DFT results

Compound	Space group	Theory	Optical absorption edge at 1 μm⁻¹ (direct transitions only) [eV]	Calculated onset–gap separation (E_onset − E_gap) [eV]	Optical absorption edge at 10 μm⁻¹ (direct transitions only) [eV]	Direct-transition absorption coefficient α(589 nm) [per μm]	Limiting efficiency of a 0.5-micrometre-thick solar cell based on the direct absorption spectrum [%]
CH4FrN3	Pnma, orthorhombic	r2SCAN+rVV10 shifted to the HSE06 gap	5.35	0.33	5.74	0.00	0.0
TlY(BO3)2	R-3, rhombohedral	r2SCAN shifted to the HSE06 gap	4.63	0.69	4.91	0.00	0.0
KScGe2Br8	P-1	r2SCAN+rVV10 shifted to the HSE06 gap	3.73	0.13	3.81	0.00	0.4
C3H8ClNO2	P21/c	r2SCAN+rVV10 shifted to the HSE06 gap	6.13	0.19	6.32	0.00	0.0
K3Cd2Cl7	I4/mmm, tetragonal	r2SCAN+rVV10 shifted to the HSE06 gap	4.56	0.61	6.07	0.00	0.0
La(SO4)Br	C2/m, monoclinic	r2SCAN shifted to the HSE06 gap	4.97	0.16	5.82	0.00	0.0
Ca2BN2H	Pnma, orthorhombic	r2SCAN shifted to the HSE06 gap	4.66	0.43	4.82	0.00	0.0
BaMgVF7	P21/c	r2SCAN+U shifted to the HSE06 gap	6.48	2.82	7.68	0.00	0.1
Rb2SeCl4	I4/mmm, tetragonal	r2SCAN+rVV10 shifted to the HSE06 gap	4.71	1.34	4.75	0.00	0.6
CaZn7O8	P3m1, trigonal	r2SCAN shifted to the HSE06 gap	2.83	0.01	3.47	0.00	6.7
potassium zinc chloride	Pna2_1, orthorhombic	r2SCAN+rVV10 shifted to the HSE06 gap	6.04	0.08	6.78	0.00	0.0
Li2AgLaCl6	R3, rhombohedral	r2SCAN shifted to the HSE06 gap	5.57	0.21	5.68	0.00	0.0
CrSO4·3H2O	Cc, monoclinic	r2SCAN+U shifted to the HSE06 gap	5.59	1.10	7.82	0.00	0.0
Tl2HfBr4F2	C2/m	r2SCAN+rVV10 shifted to the HSE06 gap	4.56	0.40	4.67	0.00	0.0
K2CdFeCl6	P-1, triclinic	r2SCAN+U+rVV10 shifted to the HSE06 gap	4.42	1.02	4.95	0.00	0.1
C13H10O3	P-1	r2SCAN+rVV10 shifted to the HSE06 gap	3.74	0.00	3.77	0.00	0.4